Computed values

Task: estimate the r2SCAN meta-GGA result for CeSiO (Cmcm).
Answer: average volume per atom 18.0 A^3/atom

Q: What does HSE06+D3 give for Au₃BN₂₀O₅₆ (P1̄)?
A: The computed minimum direct band gap is 3.41 eV, the computed fundamental gap including spin–orbit effects is 3.41 eV, the ρ is 2.86 g/cc and the energy relative to the most stable decomposition products is 40 meV/atom.

Q: What does r2SCAN meta-GGA give for interstitial Cl in Ta3W (Immm) (remark: sensitive to the k-mesh)?
A: The Cl–host binding energy for a single guest atom is -2.56 eV.

Q: What does r2SCAN meta-GGA give for GaTi₄N₂ (Cmcm)?
A: The shear modulus G is 121 GPa and the Young's modulus E is 300 GPa.

Q: What does r2SCAN meta-GGA give for Al₂Zn₃Te₆ (R3)?
A: The ρ is 5.04 g/cc, the energy relative to the most stable decomposition products is 18 meV/atom and the energy of cohesion is 2.85 eV per atom.

Q: What does r2SCAN meta-GGA give for MnCu₂Te₃ (P2₁/m)?
A: The bulk elastic modulus is 22 GPa.

In experiments on Ga2HgTe4 (phase not stated), the density is 6.481 g/cm³ (X-ray diffraction).
Task: estimate the r2SCAN+rVV10 result for Ga₂HgTe₄ (I4̄2m).
Answer: ρ 6.37 g/cc, energy relative to the most stable decomposition products 11 meV/atom and energy of cohesion 2.72 eV per atom

Task: estimate the r2SCAN meta-GGA result for ZrCuGa (P63/mmc).
Answer: formation enthalpy -0.49 eV per atom

Q: What does r2SCAN meta-GGA give for the Sn₂AgSb₃ (110) surface (Immm)?
A: The surface energy is 0.41 J/m².

Task: estimate the r2SCANh result for Be16Ge15CAs32 (P-4).
Answer: computed E_gap 1.30 eV

Q: What does r2SCAN meta-GGA give for the InLa₃Te₆ (110) surface (Pnnm) (remark: may be polar)?
A: The surface energy is 0.48 J/m².

Q: What does r2SCAN meta-GGA give for the GaPdNi₃La (112̄) surface (P2/m) (slab: large)?
A: The adsorption energy of H₂O calculated with the r²SCAN functional is -0.90 eV, the adsorption energy of NH₃ calculated with the r²SCAN functional is -0.95 eV and the E_ads(H₂O) − E_ads(NH₃) (r2SCAN) is 0.046 eV.

Q: What does r2SCAN+rVV10 give for the CuPbAsS₃ (010) surface (Pmn2₁) (remark: may be polar)?
A: The surface energy is 0.49 J/m².

Task: estimate the r2SCAN meta-GGA result for Hg6Tl2Te (Fmmm).
Answer: shear modulus G 4 GPa and Young's modulus E 12 GPa

Q: What does r2SCAN meta-GGA give for TaBi₃O₇ (C222₁)?
A: The average volume per atom is 14.9 A^3/atom.

Task: estimate the r2SCAN meta-GGA result for Cu₈PtB₇C₃₂N₃₂ (P4̄2m).
Answer: formation enthalpy 0.25 eV per atom